{"compound": "amorphous hydrogenated silicon nitride (SiN:H) with 20 atomic percent hydrogen (simulation cell Si44N62H26)", "system": "one CO molecule, at the migration bottleneck of one glass model, centred 1.66 Å from the nearest atom before gas insertion, tightest contact 2.24 Å from guest C to host H", "method": "rev-vdW-DF2 on r2SCAN+rVV10 geometries", "remark": "not checked against measurements; the glass is a bond-switching model; bonds of the glass change; for the intact gas, which may also react with the glass; the gas reacts beyond the saddle", "barrier to permeation (highest point of the easiest path through the glass, relative to the free gas) [eV]": 2.52, "barrier to diffusion (highest point of the easiest path through the glass, relative to the lowest site) [eV]": 2.10}